1. Zn₆RuCa₂ in No. 164: DFT-PBEsol lowest zone-center optical phonon frequency (negative if imaginary) 86.98 cm-1
2. Ta6VFe in I4/mmm: PET-OMat-S (machine-learned potential) lowest zone-center optical phonon frequency (negative if imaginary) 92.97 cm-1
3. ZrHfCN in No. 119: DFT-PBEsol lowest zone-center optical phonon frequency (negative if imaginary) 159.6 cm-1
4. MoPAs in No. 12: PET-OMat-S (machine-learned potential) lowest zone-center optical phonon frequency (negative if imaginary) 138.0 cm-1